DFT results

According to LAK on r2SCAN geometries, an O atom (bonded to 2 In, 1 Ga and 1 Zn at 1.84 to 2.35 Å) in amorphous InGaZnO4 (cooled at 270 K/ps) (defect-free, quenched sample 4) (remark: such values missed their lab check; a learned potential made the glass) has a ¹⁷O quadrupolar coupling constant C_Q of -1.59 MHz.